Calculated properties

crystal & space group & method & density [g/cm³] & mean distance to the nearest neighbour [Å] & lattice constant a [Å] & mean distance from the Rb site to its 4 nearest neighbours [Å] \\
\hline
RbBaP & F-43m, #216 & DFT-HSE06 & 3.584 & 3.367 & 7.777 & 3.367 \\